[r2SCAN+U] Ce₂ICl₅ (Pm): average atomic basin volume of cerium from Bader analysis = 19.6 Å^3, average atomic basin volume of iodine from Bader analysis = 42.1 Å^3, average atomic basin volume of chlorine from Bader analysis = 27.9 Å^3
[r2SCAN meta-GGA] Sc₂Rh₅B₄ (Fmmm): average atomic basin volume of scandium from Bader analysis = 11.3 Å^3, average atomic basin volume of rhodium from Bader analysis = 16.8 Å^3, average atomic basin volume of boron from Bader analysis = 8.5 Å^3